First-principles data

| Compound | Space group | Case | Theory | Remark | Result |
|---|---|---|---|---|---|
| cubic Cu (copper) | Fm-3m, no. 225 | cleavage along a (100) plane doped with Zn at Cu sites, 3.92 Zn atoms/nm² (1 per 4 primitive surface cells), charge-neutral supercell, cleaved between atomic layers 1.79 Å apart | r²SCAN | - | cleavage stress σ at an opening of 2.2 Å (unrelaxed) 4.70 GPa |
| CaO | Fm-3m | cleavage on the (110) plane, cut between atomic planes 1.69 Å apart, with Ca and O outermost on both sides | r²SCAN | - | cleavage stress σ at an opening of 1.4 Å (unrelaxed) 14.3 GPa; cleavage stress σ at an opening of 1.9 Å (unrelaxed) 8.65 GPa; cleavage stress σ at an opening of 2.6 Å (unrelaxed) 3.84 GPa; cleavage stress σ at an opening of 3.6 Å (unrelaxed) 1.11 GPa |
| CuPd | Pm-3m | cleavage on the (100) plane, cut between atomic planes 1.49 Å apart, with Cu outermost on one side and Pd on the other | r²SCAN | - | cleavage stress σ at an opening of 0.15 Å (unrelaxed) 11.1 GPa; cleavage stress σ at an opening of 0.3 Å (unrelaxed) 17.9 GPa; cleavage stress σ at an opening of 0.45 Å (unrelaxed) 21.7 GPa; cleavage stress σ at an opening of 0.6 Å (unrelaxed) 23.2 GPa; cleavage stress σ at an opening of 0.65 Å (unrelaxed) 23.4 GPa; cleavage stress σ at an opening of 0.8 Å (unrelaxed) 22.6 GPa |
| cubic Mo (molybdenum) | Im-3m, no. 229 | cleavage along a (100) plane doped with In at Mo sites, 2.52 In atoms/nm² (1 per 4 primitive surface cells), charge-neutral supercell, cleaved between atomic layers 1.58 Å apart | r²SCAN | r2SCAN probably overstates the clean faces' magnetism | cleavage stress σ at an opening of 0.25 Å (unrelaxed) 26.8 GPa; cleavage stress σ at an opening of 0.45 Å (unrelaxed) 35.2 GPa; cleavage stress σ at an opening of 0.65 Å (unrelaxed) 37.2 GPa; cleavage stress σ at an opening of 0.9 Å (unrelaxed) 34.4 GPa; cleavage stress σ at an opening of 1.4 Å (unrelaxed) 24.1 GPa; cleavage stress σ at an opening of 2.2 Å (unrelaxed) 10.8 GPa |